tetragonal Ca₂In₈Bi (No. 123) | r2SCAN meta-GGA | ε_2^inter(3 eV): 9.1 | ε_2^inter(5 eV): 3.1
tetragonal Ti₅TaAl₄ (No. 123) | r2SCAN meta-GGA | ε_2^inter(3 eV): 13 | ε_2^inter(5 eV): 8.2
cubic Sc₃Ni₆Zn₂ (No. 229) | r2SCAN meta-GGA | ε_2^inter(3 eV): 9.9 | ε_2^inter(5 eV): 7.1
orthorhombic ordered Sr₀.₅Ca₀.₅Pd (No. 38) | r2SCAN meta-GGA | ε_2^inter(3 eV): 7.6 | ε_2^inter(5 eV): 4.2
tetragonal Y₅Ru₃ (No. 140) | r2SCAN meta-GGA | ε_2^inter(0.5 eV): 72 | ε_2^inter(0.75 eV): 50 | ε_2^inter(1 eV): 37 | ε_2^inter(1.25 eV): 32 | ε_2^inter(1.5 eV): 30 | ε_2^inter(2 eV): 23
tetragonal Pd₆CuZn₂ (No. 136) | r2SCAN meta-GGA | ε_2^inter(0.5 eV): 70 | ε_2^inter(0.75 eV): 85 | ε_2^inter(1 eV): 49 | ε_2^inter(1.25 eV): 34 | ε_2^inter(1.5 eV): 26 | ε_2^inter(2 eV): 18
monoclinic Sr₂Ir₂Sn (No. 15) | r2SCAN meta-GGA | ε_2^inter(0.5 eV): 27 | ε_2^inter(0.75 eV): 24 | ε_2^inter(1 eV): 22 | ε_2^inter(1.25 eV): 18 | ε_2^inter(1.5 eV): 17 | ε_2^inter(2 eV): 16
orthorhombic BaPt₃GeSb (No. 63) | r2SCAN meta-GGA | ε_2^inter(3 eV): 12 | ε_2^inter(5 eV): 6.4
AuHf4N3 (P63/mmc) | r2SCAN meta-GGA | ε_2^inter(3 eV): 5.7 | ε_2^inter(5 eV): 4.6
cubic CaPt₂In₃ (No. 224) | r2SCAN meta-GGA | ε_2^inter(0.5 eV): 116 | ε_2^inter(0.75 eV): 83 | ε_2^inter(1 eV): 48 | ε_2^inter(1.25 eV): 33 | ε_2^inter(1.5 eV): 20 | ε_2^inter(2 eV): 11
tetragonal Sr₂AgSn (No. 123) | r2SCAN meta-GGA | ε_2^inter(3 eV): 6.7 | ε_2^inter(5 eV): 3.9
monoclinic Hf₂NiGa₃ (No. 8) | r2SCAN meta-GGA | ε_2^inter(3 eV): 16 | ε_2^inter(5 eV): 13
rhombohedral ZnSn₄Sb₅ (No. 160) | r²SCAN+rVV10 | ε_2^inter(0.5 eV): 25 | ε_2^inter(0.75 eV): 20 | ε_2^inter(1 eV): 24 | ε_2^inter(1.25 eV): 11 | ε_2^inter(1.5 eV): 11 | ε_2^inter(2 eV): 8.3
Sr2Ca2Zn3Si5 (P-6m2) | r2SCAN meta-GGA | ε_2^inter(3 eV): 13 | ε_2^inter(5 eV): 7.4
cubic Co₃Rh (No. 221) | r2SCAN meta-GGA | ε_2^inter(3 eV): 15 | ε_2^inter(5 eV): 5.5
orthorhombic Zr₆AgBi (No. 69) | r2SCAN meta-GGA | ε_2^inter(0.5 eV): 66 | ε_2^inter(0.75 eV): 43 | ε_2^inter(1 eV): 40 | ε_2^inter(1.25 eV): 31 | ε_2^inter(1.5 eV): 26 | ε_2^inter(2 eV): 21